crystal & space group & system & theory & result \\
\hline
La2Pt2SiGe3 & Amm2 & +3% uniaxial strain along [001], other dimensions held & DFT-r2SCAN & mean nearest-neighbour distance 2.705 Å; minimum first-shell distance around Pt 2.405 Å; longest Pt bond length in the first coordination shell 2.581 Å \\
tetragonal AlFe3Ti2 & P4/mmm & on the lattice of V2Fe3Al & DFT-PBEsol & mean nearest-neighbour distance 2.440 Å; average Ti-site bond length (8 nearest neighbors) 2.453 Å \\
TlI-type SnS & - & +3% biaxial strain in the (001) plane, other dimensions held & DFT-HSE06 & mean nearest-neighbour distance 2.549 Å; minimum first-shell distance around Sn 2.549 Å; longest Sn bond length in the first coordination shell 2.944 Å \\
monoclinic Cd4Mg2Se4TeS & Cm & on the lattice of Mg2Zn4Se4TeS & DFT-PBEsol & mean nearest-neighbour distance 2.477 Å; average Cd-site bond length (4 nearest neighbors) 2.576 Å \\